Computed values

At the vdW-DF2 level, HNEt2 adsorbed on Ru(0001), with a quarter layer of O in hcp hollows (2×2) (adsorbed without dissociation, 0.99/nm²) shows a d_min(N_ads-Ru_surf) of 2.47 Å.

According to vdW-DF2, tBuNH2 adsorbed on bare RuAl(110) (coverage 1.00 per nm², intact) has a d_min(N_ads-Ru_surf) of 2.40 Å.